Relaxed structures from a DFT study of these cases:
- N on O's site with added H near the interface of amorphous Al2O3 on amorphous InGaZn4O7
- N on O's site near the interface of amorphous Al2O3 on amorphous InGaZn4O7

They can include metastable forms and reference structures, such as a clean host or a free molecule. Learned potentials proposed many of the starting structures, and made any amorphous part.

A periodic cell (Al52Ga11HIn11NO154Zn44, charge +3, net moment 1 μB), relaxed in HSE06:
274
Lattice="11 0 0 0 11 0 0 0 25.5228" pbc="T T T"
Al 3.671 1.393 0.028
Zn 3.632 4.424 0.055
Zn 0.595 1.363 0.185
O 5.563 3.893 0.16
O 8.624 7.817 0.197
Zn 2.315 6.987 0.336
Zn 5.144 8.691 0.349
Al 10.737 4.623 0.351
Zn 10.579 7.94 0.415
Ga 6.691 0.538 0.503
O 7.052 9.771 0.573
In 7.63 5.877 0.655
O 3.254 8.866 0.772
Zn 8.659 2.339 1.402
O 3.031 5.637 1.436
O 6.053 7.247 1.411
O 3.994 1.896 1.695
O 10.456 1.578 1.82
O 7.798 4.017 2.037
O 6.913 1.385 2.118
O 10.886 4.508 2.135
O 0.889 7.63 2.089
In 7.76 8.485 2.116
In 5.764 3.213 2.236
Zn 4.506 6.558 2.35
Zn 1.388 5.733 2.552
O 8.699 6.623 2.581
Zn 2.385 8.908 2.587
Zn 10.66 10.915 2.763
Ga 3.064 0.976 3.004
O 9.528 9.364 2.996
O 1.67 10.702 3.01
Zn 0.34 2.813 3.151
O 4.91 4.893 3.27
Zn 10.473 7.67 3.474
In 8.936 4.83 3.626
O 3.794 7.908 3.616
O 6.954 9.581 3.665
O 4.389 0.014 3.829
Zn 6.311 0.639 3.836
O 2.177 2.435 3.802
O 5.519 2.54 4.346
O 1.945 5.447 4.442
Zn 5.259 8.963 4.414
In 3.468 3.871 4.527
Ga 8.635 9.986 4.642
O 10.181 3.394 4.684
O 10.255 0.158 4.792
Zn 5.753 5.734 4.806
O 0.94 8.403 4.831
O 9.942 6.335 5.046
Zn 1.064 10.365 4.992
Zn 2.608 7.284 5.051
O 7.563 5.002 5.27
O 7.638 0.401 5.388
O 6.338 7.369 5.562
Zn 4.2 0.48 5.696
In 0.36 4.831 5.722
Zn 9.353 1.556 5.897
Ga 8.11 6.832 5.9
O 8.886 8.634 5.904
O 4.606 4.643 6.039
O 2.335 0.198 6.206
In 6.39 3.231 6.15
O 4.954 9.705 6.2
In 10.773 7.946 6.513
O 1.681 3.57 6.729
O 3.188 7.64 6.862
Zn 6.54 10.738 6.87
O 5.312 1.427 7.031
Zn 1.419 1.66 6.957
O 8.12 2.461 7.152
Zn 5.236 8.042 7.165
O 0.458 6.144 7.445
Zn 2.759 9.545 7.353
O 10.613 1.435 7.583
O 0.78 9.252 7.684
O 8.577 6.744 7.755
Zn 4.557 5.085 7.92
O 6.115 3.974 8.205
Zn 2.185 6.816 8.265
O 6.666 9.614 8.438
Zn 4.096 1.147 8.53
O 5.511 6.711 8.532
Zn 10.941 10.754 8.468
Zn 9.605 2.804 8.552
Ga 1.819 3.808 8.565
Zn 6.848 2.243 8.689
Zn 7.183 5.539 8.757
O 2.447 2.1 8.925
Zn 10.138 5.677 8.918
O 3.746 10.248 8.91
In 8.159 8.371 9.034
O 3.003 5.092 9.092
O 8.664 4.401 9.378
O 0.263 3.99 9.503
O 9.359 10.008 9.572
O 5.583 1.322 9.884
O 2.272 7.587 10.001
Zn 5.521 10.152 10.007
O 8.46 1.923 10.128
O 1.057 10.898 10.128
O 10.296 6.988 10.37
Zn 5.412 7.26 10.368
O 7.415 7.042 10.469
In 2.721 9.528 10.617
Ga 8.354 0.181 10.668
In 1.938 1.612 10.931
Ga 8.247 3.594 11.02
Zn 3.304 5.155 11.084
Ga 0.934 7.161 11.148
Zn 10.71 9.909 11.078
O 4.629 8.785 11.263
O 6.96 10.299 11.341
Ga 5.275 2.308 11.359
O 3.579 3.143 11.445
O 6.474 3.721 11.488
Zn 0.146 4.31 11.511
O 3.281 0.224 11.749
Zn 8.88 6.776 11.726
O 4.797 6.101 11.905
O 0.351 2.434 12.024
O 9.271 4.798 12.012
O 0.858 8.766 12.029
O 1.544 5.636 12.063
O 9.467 10.949 12.164
Zn 6.267 5.24 12.653
Ga 9.95 1.531 12.923
Zn 4.635 7.816 13.001
Zn 7.477 9.488 12.955
O 5.364 1.497 13.086
O 8.345 2.486 13.146
O 8.766 8.008 13.277
Al 3.866 0.437 13.373
Zn 3.601 3.165 13.402
Zn 10.748 8.628 13.665
Zn 9.073 4.348 13.922
O 2.918 7.526 13.855
O 2.772 1.584 14.035
Al 1.849 6.075 13.956
Ga 6.941 1.823 14.248
O 2.957 4.683 14.192
O 7.385 5.536 14.198
O 0.249 6.87 14.181
O 6.296 8.335 14.211
Zn 1.14 2.544 14.345
O 10.832 1.137 14.405
O 4.134 9.995 14.402
O 10.844 4.044 14.474
O 7.099 10.853 14.64
Al 7.83 7.386 14.835
O 1.159 9.643 14.796
Al 2.751 8.88 14.948
N 5.841 3.319 15.138
Al 5.72 9.772 15.318
Al 0.299 10.975 15.566
O 4.689 2.934 15.744
O 8.134 1.839 15.841
Al 6.345 5.147 15.787
O 9.295 7.891 15.837
O 1.563 5.793 15.929
Al 0.017 6.956 15.934
Al 3.119 4.565 16.014
O 4.63 5.673 16.028
O 9.677 10.408 16.072
Al 8.1 0.135 16.153
O 1.826 3.268 16.154
Al 0.298 4.371 16.158
O 7.189 6.601 16.4
O 5.364 0.193 16.587
O 3.213 8.311 16.557
O 10.107 5.652 16.666
O 6.459 9.024 16.76
O 7.634 4.191 16.928
O 0.935 0.624 16.973
Al 4.817 1.737 17.145
O 0.451 8.272 17.113
Al 9.844 9.001 17.09
Al 8.747 2.748 17.196
O 10.442 3.2 17.172
Al 1.619 2.087 17.463
Al 3.765 6.535 17.485
Al 8.606 5.583 17.592
H 6.536 3.391 17.665
O 3.236 4.788 17.832
O 7.735 0.03 17.869
O 3.284 1.587 17.906
Al 6.582 7.616 17.916
Al 2.025 8.641 17.897
O 5.946 2.735 18.138
Al 6.113 10.331 18.067
O 5.22 6.625 18.478
O 7.888 6.727 18.745
O 2.606 7.205 18.664
O 9.534 9.457 18.745
O 9.145 1.949 18.763
O 2.335 10.091 18.817
O 1.289 3.025 18.917
Al 10.451 3.236 19.102
O 9.244 4.615 19.073
O 5.984 8.931 19.144
Al 9.044 0.219 19.237
Al 3.375 0.443 19.27
O 5.172 0.364 19.291
Al 2.623 4.258 19.413
Al 5.714 3.239 19.835
O 3.947 3.17 20.12
O 6.546 4.765 20.096
O 1.264 5.321 20.056
Al 5.324 6.034 20.148
O 0.842 8.464 20.098
Al 10.107 8.512 20.11
Al 8.328 5.647 20.22
O 10.744 0.311 20.272
Al 2.15 6.992 20.362
Al 1.252 10.199 20.422
O 9.555 6.963 20.547
O 7.852 0 20.562
O 3.691 5.651 20.648
Al 5.081 8.72 20.647
O 2.496 0.48 20.798
Al 6.188 0.477 20.926
O 10.668 3.096 20.916
O 3.365 8.39 21.017
O 5.915 2.181 21.191
O 5.935 7.267 21.248
Al 0.716 4.418 21.446
O 9.552 9.222 21.641
O 5.317 10.12 21.637
Al 10.827 1.492 21.673
Al 4.18 2.728 21.901
O 2.316 3.781 22.088
O 8.433 5.589 22.062
O 1.902 6.654 22.145
Al 9.106 7.336 22.232
Al 8.498 10.575 22.217
O 0.997 10.119 22.354
O 9.315 1.217 22.531
Al 3.374 5.399 22.548
Al 2.392 0.364 22.599
O 3.985 1.21 22.797
O 4.778 4.154 22.833
Al 3.032 8.123 22.779
O 1.124 1.672 22.944
O 6.899 0.4 22.952
O 10.877 4.838 22.965
Al 6.044 7.275 23.134
O 7.715 7.949 23.065
O 4.274 6.893 23.193
O 10.51 7.55 23.302
O 7.625 3.432 23.412
Al 9.035 4.615 23.36
Al 10.682 9.364 23.393
Al 5.109 10.637 23.387
O 3.305 9.897 23.495
Al 7.963 1.717 23.554
Al 0.881 6.396 23.668
Al 1.69 3.321 23.808
O 9.026 10.017 23.883
Al 6.106 4.255 24.013
O 2.342 5.149 24.107
O 5.816 8.945 24.066
O 6.575 5.921 24.25
O 1.978 7.919 24.22
Al 7.778 8.95 24.564
O 3.062 2.785 24.773
Al 2.172 9.618 25.019
O 5.103 0.463 25.077
O 0.437 3.2 25.118
O 9.136 4.793 25.13
O 0.352 9.598 25.096
O 8.059 1.507 25.271
O 0.404 6.183 25.43
O 2.23 0.363 25.516

A periodic cell (Al52Ga11HIn11NO154Zn44, charge +4), relaxed in HSE06:
274
Lattice="11 0 0 0 11 0 0 0 25.5228" pbc="T T T"
Zn 3.603 4.383 0.015
Zn 0.614 1.353 0.133
O 5.563 3.914 0.148
O 8.607 7.747 0.184
Al 10.749 4.588 0.346
Zn 2.306 6.963 0.36
Zn 10.566 7.879 0.387
Zn 5.147 8.644 0.368
Ga 6.703 0.487 0.471
In 7.618 5.831 0.64
O 7.051 9.717 0.58
O 3.253 8.834 0.763
Zn 8.655 2.33 1.358
O 3.036 5.585 1.428
O 6.063 7.198 1.434
O 3.97 1.875 1.636
O 10.464 1.573 1.784
O 7.785 4 2.036
O 6.911 1.363 2.074
O 10.886 4.482 2.143
O 0.907 7.588 2.109
In 7.77 8.451 2.12
In 5.74 3.188 2.182
Zn 4.503 6.506 2.35
Zn 1.402 5.693 2.56
O 8.736 6.617 2.586
Zn 2.392 8.896 2.567
Zn 10.657 10.902 2.705
Ga 3.069 0.969 2.967
O 9.531 9.365 2.995
O 1.667 10.699 2.962
Zn 0.343 2.785 3.148
O 4.905 4.861 3.314
Zn 10.473 7.659 3.465
In 8.953 4.819 3.609
O 3.802 7.882 3.6
Zn 6.304 0.546 3.736
O 6.969 9.568 3.679
O 2.19 2.42 3.796
O 4.372 10.954 3.772
O 5.454 2.442 4.237
Zn 5.26 8.925 4.397
O 1.967 5.437 4.47
In 3.466 3.853 4.566
Ga 8.662 10.016 4.636
O 10.195 3.384 4.703
O 10.274 0.182 4.775
Zn 5.788 5.707 4.813
O 0.95 8.428 4.835
Zn 1.09 10.401 4.933
Zn 2.608 7.298 5.038
O 9.911 6.345 5.066
O 7.569 4.935 5.25
O 7.657 0.457 5.372
Zn 4.24 0.493 5.63
O 6.362 7.336 5.577
In 0.349 4.864 5.735
Zn 9.4 1.602 5.89
In 6.468 3.088 5.914
Ga 8.136 6.839 5.938
O 8.887 8.671 5.915
O 4.762 4.468 6.092
O 2.364 0.244 6.155
O 4.984 9.716 6.166
In 10.776 8.041 6.518
O 1.682 3.578 6.718
O 3.236 7.649 6.837
Zn 6.582 10.7 6.841
Zn 1.397 1.67 6.917
O 5.364 1.456 6.973
O 8.1 2.589 7.13
Zn 5.316 8.085 7.194
Zn 2.81 9.567 7.25
O 0.417 6.221 7.425
O 10.605 1.451 7.608
O 0.844 9.296 7.716
O 8.53 6.775 7.805
Zn 4.56 5.098 7.881
Zn 2.132 6.912 8.214
O 6.696 9.572 8.413
Zn 4.086 1.164 8.459
O 5.534 6.68 8.517
Zn 6.885 2.176 8.565
Zn 9.648 2.839 8.616
Ga 1.806 3.814 8.561
Zn 0.021 10.79 8.568
O 3.792 10.271 8.796
O 5.812 3.919 8.88
Zn 7.143 5.581 8.927
Zn 10.049 5.73 8.867
O 2.465 2.136 8.979
O 2.935 5.196 8.963
In 8.234 8.421 9.163
O 0.218 4.075 9.437
O 8.602 4.417 9.396
O 9.457 10.068 9.629
O 5.577 1.391 9.814
O 2.206 7.639 10.012
Zn 5.568 10.279 10.005
O 8.474 1.966 10.115
O 10.119 7.067 10.331
Zn 5.439 7.287 10.345
O 1.138 10.941 10.272
Ga 5.205 3.098 10.439
In 2.798 9.604 10.499
O 7.395 7.085 10.568
Ga 8.418 0.243 10.691
Zn 3.175 5.49 10.902
In 2.085 1.695 11.088
Ga 8.229 3.611 11.075
Ga 0.766 7.274 11.055
O 4.646 8.82 11.13
O 3.581 3.468 11.237
O 7.082 10.198 11.249
Zn 10.778 10.029 11.27
Zn 0.094 4.369 11.443
O 3.549 0.257 11.623
O 6.482 3.724 11.605
O 0.314 2.515 11.943
O 4.716 6.157 11.903
Zn 8.804 6.825 11.887
O 9.265 4.871 12.025
O 1.459 5.774 12.002
O 9.465 0.039 12.228
O 0.618 8.651 12.195
Zn 6.115 5.232 12.727
Zn 4.686 7.985 12.9
Zn 7.567 9.515 12.947
Ga 10.038 1.604 12.964
O 8.403 2.512 13.099
Zn 3.771 3.563 13.172
Al 3.844 0.624 13.295
O 2.667 1.893 13.371
O 8.75 8.031 13.641
O 5.328 1.616 13.829
Al 1.958 6.208 13.754
O 3.019 7.631 13.827
Zn 8.957 4.405 13.939
Zn 10.733 8.441 13.936
O 6.161 8.482 14.105
Ga 7.182 1.736 14.235
Zn 1.193 2.758 14.21
O 2.612 4.636 14.233
O 7.253 5.267 14.206
O 4.083 10.207 14.301
O 7.204 10.869 14.425
O 10.911 1.246 14.467
N 5.166 2.936 14.5
O 10.653 3.99 14.544
O 0.531 6.791 14.582
O 1.125 9.703 14.709
Al 2.755 9.06 14.873
Al 7.655 7.87 15.249
Al 5.703 9.949 15.172
H 4.571 6.081 15.418
Al 0.238 10.961 15.561
O 4.345 2.722 15.659
O 4.755 5.2 15.771
Al 6.576 5.169 15.832
O 7.868 1.73 15.956
Al 3.058 4.328 16.041
O 9.657 10.174 15.984
O 1.602 3.22 16.229
Al 10.913 3.899 16.246
Al 8.023 10.908 16.173
O 2.391 6.056 16.345
Al 0.738 6.7 16.319
O 6.561 6.86 16.254
O 7.042 9.293 16.315
O 9.053 7.443 16.441
O 3.286 8.802 16.487
O 5.428 0.131 16.61
O 7.864 4.445 16.787
O 0.94 0.519 16.987
O 10.667 5.484 16.963
Al 4.919 1.764 17.1
O 0.571 8.271 17.138
Al 9.887 8.834 17.148
O 10.011 2.896 17.28
Al 1.668 1.948 17.53
Al 8.163 2.686 17.484
Al 8.973 5.705 17.605
Al 3.474 6.172 17.786
Al 2.178 8.829 17.822
O 7.79 0.042 17.948
O 3.369 1.535 17.903
O 3.324 4.415 17.94
Al 6.445 7.39 17.947
O 6.217 2.6 18.02
Al 6.167 10.396 18.11
O 5.088 6.392 18.468
O 7.802 6.585 18.663
O 2.565 7.322 18.673
O 9.603 9.466 18.755
O 1.2 2.892 18.941
O 5.851 8.826 18.858
O 2.364 10.148 18.926
O 8.84 1.995 19.104
Al 10.297 3.118 19.14
O 9.322 4.659 19.11
Al 9.034 0.211 19.316
O 5.225 0.278 19.387
Al 3.438 0.501 19.364
Al 2.622 4.043 19.582
Al 5.858 3.065 19.698
O 1.265 5.305 19.997
O 4.046 2.939 20.133
O 6.571 4.641 20.102
Al 10.105 8.547 20.147
Al 8.274 5.605 20.194
Al 5.315 5.857 20.162
O 0.827 8.466 20.204
O 10.75 0.315 20.292
Al 2.04 7.026 20.35
O 9.433 7.019 20.487
Al 5.058 8.64 20.533
Al 1.269 10.211 20.468
O 3.685 5.471 20.608
O 7.861 10.786 20.609
O 2.506 0.503 20.864
Al 6.251 0.365 21.007
O 10.616 3.084 20.955
O 3.372 8.311 20.982
O 5.948 7.197 21.122
O 6.084 2.103 21.167
Al 0.637 4.45 21.402
O 5.368 9.96 21.623
Al 10.823 1.485 21.699
O 9.635 9.208 21.713
Al 4.438 2.588 21.882
O 2.23 3.796 21.987
O 8.447 5.566 22.041
O 1.896 6.611 22.116
Al 9.111 7.3 22.217
Al 8.515 10.492 22.273
O 1.021 10.118 22.407
O 9.308 1.153 22.541
Al 3.35 5.308 22.481
Al 2.414 0.352 22.645
Al 3.06 8.049 22.748
O 4.085 1.115 22.785
O 4.795 4.074 22.805
O 6.893 0.329 22.951
O 1.131 1.659 22.96
O 10.855 4.84 22.961
O 7.705 7.959 22.995
O 4.301 6.803 23.099
Al 6.054 7.236 23.069
O 10.509 7.495 23.308
O 7.622 3.407 23.401
Al 9.032 4.593 23.353
Al 10.691 9.318 23.396
Al 5.117 10.521 23.382
Al 7.948 1.688 23.523
O 3.338 9.819 23.472
Al 1.701 3.295 23.741
Al 0.894 6.351 23.658
O 9.029 9.961 23.939
Al 6.11 4.242 23.994
O 2.352 5.093 24.061
O 5.819 8.858 24.082
O 6.604 5.901 24.203
O 2.018 7.847 24.203
Al 7.766 8.882 24.561
O 3.094 2.74 24.691
Al 2.183 9.556 24.979
O 5.105 0.378 25.075
O 0.479 3.192 25.104
O 9.14 4.744 25.135
O 0.37 9.512 25.105
O 8.047 1.479 25.241
O 2.231 0.324 25.403
O 0.428 6.143 25.432
Al 3.678 1.346 25.491

A periodic cell (Al52Ga11HIn11NO154Zn44, charge +4), relaxed in HSE06:
274
Lattice="11 0 0 0 11 0 0 0 25.5228" pbc="T T T"
Zn 3.605 4.439 0.026
Zn 0.59 1.394 0.14
O 5.554 3.935 0.149
O 8.594 7.796 0.186
Al 10.719 4.629 0.341
Zn 5.125 8.703 0.346
Zn 2.274 7.019 0.372
Zn 10.547 7.933 0.402
Ga 6.675 0.527 0.493
In 7.603 5.864 0.644
O 7.017 9.755 0.571
O 3.238 8.89 0.767
Zn 8.649 2.342 1.371
O 3.014 5.636 1.42
O 6.042 7.241 1.395
O 3.976 1.902 1.658
O 10.449 1.581 1.784
O 7.787 4.016 2.024
O 6.905 1.385 2.102
O 10.864 4.509 2.131
O 0.893 7.624 2.083
In 7.744 8.475 2.11
In 5.755 3.211 2.205
Zn 4.495 6.553 2.323
Zn 1.375 5.72 2.541
O 8.699 6.629 2.585
Zn 2.382 8.913 2.582
Zn 10.653 10.912 2.716
Ga 3.065 0.981 2.977
O 9.523 9.366 2.975
O 1.667 10.714 2.97
Zn 0.331 2.805 3.127
O 4.918 4.894 3.243
Zn 10.462 7.666 3.447
In 8.933 4.825 3.605
O 3.801 7.909 3.596
O 6.953 9.578 3.662
O 4.388 0.009 3.799
Zn 6.318 0.628 3.81
O 2.173 2.436 3.78
O 5.495 2.528 4.325
O 1.945 5.45 4.428
Zn 5.248 8.974 4.399
In 3.472 3.875 4.483
Ga 8.646 9.988 4.622
O 10.177 3.388 4.669
O 10.267 0.163 4.766
Zn 5.763 5.747 4.771
O 0.959 8.416 4.804
Zn 1.082 10.384 4.945
O 9.941 6.346 5.043
Zn 2.62 7.281 5.027
O 7.565 5.003 5.256
O 7.647 0.402 5.371
O 6.35 7.372 5.555
Zn 4.232 0.516 5.658
In 0.352 4.84 5.692
Zn 9.361 1.56 5.862
Ga 8.121 6.841 5.891
O 8.898 8.643 5.896
O 4.608 4.652 5.997
In 6.395 3.236 6.108
O 2.357 0.221 6.162
O 4.954 9.717 6.195
In 10.79 7.975 6.478
O 1.648 3.567 6.71
O 3.236 7.643 6.829
Zn 1.399 1.657 6.903
Zn 6.566 10.715 6.852
O 5.353 1.428 7.009
O 8.138 2.477 7.118
Zn 5.287 8.046 7.158
Zn 2.835 9.57 7.278
O 0.449 6.159 7.428
O 10.624 1.399 7.591
O 0.846 9.229 7.677
O 8.549 6.74 7.761
Zn 4.559 5.119 7.854
O 6.09 3.957 8.171
Zn 2.159 6.895 8.206
O 6.714 9.582 8.427
Zn 4.117 1.195 8.486
Zn 9.603 2.775 8.519
Ga 1.812 3.833 8.526
O 5.546 6.701 8.54
Zn 10.964 10.708 8.47
Zn 6.86 2.231 8.637
Zn 7.184 5.494 8.679
O 2.468 2.135 8.908
Zn 10.115 5.666 8.857
O 3.786 10.302 8.859
O 2.983 5.155 9.001
In 8.204 8.344 9.106
O 8.672 4.391 9.343
O 0.286 3.999 9.517
O 9.417 9.988 9.603
O 5.596 1.346 9.866
O 2.259 7.666 9.964
Zn 5.603 10.208 9.973
O 8.479 1.919 10.104
O 1.068 10.874 10.156
O 10.204 6.997 10.306
Zn 5.448 7.294 10.353
In 2.785 9.605 10.547
O 7.41 7.089 10.599
Ga 8.413 0.183 10.67
In 1.929 1.645 10.87
Zn 3.341 5.287 10.912
Ga 8.281 3.598 10.993
Ga 0.86 7.214 11.003
O 4.656 8.852 11.174
Zn 10.753 9.908 11.172
Ga 5.298 2.401 11.3
O 7.048 10.247 11.34
O 3.611 3.266 11.372
O 6.509 3.795 11.434
Zn 0.161 4.329 11.488
O 3.221 0.299 11.783
Zn 8.89 6.784 11.807
O 4.745 6.162 11.927
O 9.309 4.806 12.004
O 1.555 5.735 11.976
O 0.449 2.476 12.09
O 0.687 8.611 12.137
O 9.51 10.98 12.18
Zn 6.275 5.319 12.585
O 5.454 1.507 12.947
Ga 10.031 1.544 12.933
Zn 4.709 8.003 12.93
O 8.401 2.453 13.036
Zn 7.553 9.457 12.987
Zn 3.396 3.474 13.236
Al 3.921 0.62 13.351
O 8.782 7.924 13.515
Al 1.967 6.275 13.701
O 3.025 7.683 13.823
Zn 8.975 4.317 13.904
Zn 10.737 8.437 13.852
Ga 7.038 1.664 14.024
O 2.913 1.844 14.059
O 7.345 5.42 14.186
O 6.251 8.394 14.164
O 2.591 4.745 14.296
O 4.177 10.155 14.311
Zn 1.148 2.529 14.362
O 10.795 1.159 14.486
O 10.667 3.923 14.545
O 0.523 6.796 14.538
O 7.136 10.841 14.596
O 1.098 9.689 14.691
Al 2.755 9.107 14.868
Al 7.633 7.362 14.985
N 6.14 2.954 15.253
Al 5.689 9.816 15.335
H 4.603 5.866 15.401
Al 0.206 10.907 15.588
O 5.135 2.389 15.683
O 4.703 4.95 15.693
Al 6.56 4.897 15.836
O 7.967 1.858 15.942
O 9.585 10.183 15.986
Al 2.905 4.539 16.121
Al 8.073 0.111 16.173
Al 10.896 3.962 16.248
O 6.51 6.619 16.191
O 1.608 3.299 16.267
Al 0.698 6.789 16.28
O 8.98 7.419 16.308
O 2.389 6.239 16.369
O 3.216 8.896 16.508
O 5.426 0.109 16.662
O 6.651 9.034 16.69
O 7.994 4.447 16.763
O 0.945 0.574 16.947
O 10.668 5.552 16.948
O 0.47 8.337 17.113
Al 9.742 8.814 17.113
O 10.104 2.921 17.325
Al 5.052 1.582 17.538
Al 8.242 2.756 17.513
Al 1.645 2.002 17.552
Al 8.95 5.751 17.584
Al 6.429 7.505 17.782
Al 2.078 8.912 17.818
O 7.777 0.048 17.91
O 3.343 1.597 17.928
Al 3.432 6.319 17.856
O 3.246 4.561 17.956
O 6.307 2.701 18.129
Al 6.196 10.237 18.063
O 5.069 6.505 18.428
O 7.788 6.676 18.594
O 2.484 7.438 18.71
O 9.556 9.484 18.731
O 2.275 10.213 18.937
O 1.222 2.939 18.985
O 5.808 8.842 19.03
O 8.878 2.015 19.099
O 9.296 4.7 19.102
O 5.213 0.427 19.226
Al 10.321 3.172 19.169
Al 9.027 0.24 19.303
Al 3.378 0.518 19.373
Al 2.612 4.13 19.609
Al 5.888 3.207 19.771
O 1.235 5.368 20.02
O 4.065 3.061 20.127
O 6.567 4.785 20.121
Al 5.301 5.995 20.134
Al 10.064 8.607 20.146
Al 8.258 5.692 20.167
O 0.78 8.523 20.248
O 10.726 0.351 20.299
Al 1.999 7.099 20.389
O 9.393 7.084 20.479
Al 1.232 10.256 20.512
O 3.671 5.58 20.596
Al 5.019 8.701 20.612
O 7.839 10.849 20.59
O 2.495 0.542 20.887
Al 6.244 0.457 20.966
O 10.607 3.133 20.973
O 3.324 8.385 21.03
O 6.055 2.177 21.187
O 5.904 7.264 21.197
Al 0.633 4.496 21.423
O 5.276 10.123 21.574
Al 10.801 1.528 21.712
O 9.589 9.262 21.712
Al 4.378 2.668 21.889
O 2.246 3.844 21.979
O 8.448 5.613 22.03
O 1.875 6.657 22.14
Al 9.086 7.347 22.221
Al 8.484 10.551 22.27
O 0.977 10.196 22.427
O 9.283 1.205 22.543
Al 3.339 5.377 22.497
Al 2.389 0.415 22.675
O 4.044 1.203 22.809
O 4.776 4.143 22.809
Al 3.033 8.107 22.789
O 6.872 0.383 22.935
O 1.113 1.727 22.962
O 10.847 4.88 22.973
O 7.688 7.99 23.022
O 4.266 6.861 23.149
Al 6.028 7.276 23.098
Al 9.012 4.638 23.346
O 10.492 7.552 23.301
O 7.603 3.45 23.395
Al 10.658 9.374 23.412
Al 5.09 10.61 23.372
Al 7.925 1.734 23.535
O 3.307 9.886 23.484
Al 0.866 6.4 23.671
Al 1.683 3.353 23.761
O 9 10.019 23.938
Al 6.094 4.28 24.001
O 5.787 8.932 24.047
O 2.327 5.139 24.066
O 6.584 5.939 24.212
O 1.977 7.91 24.221
Al 7.749 8.932 24.566
O 3.068 2.8 24.721
Al 2.156 9.617 25
O 5.089 0.441 25.072
O 0.448 3.231 25.105
O 9.116 4.791 25.123
O 0.34 9.578 25.117
O 8.015 1.518 25.25
O 2.215 0.384 25.407
O 0.395 6.187 25.432
Al 3.666 1.405 25.507
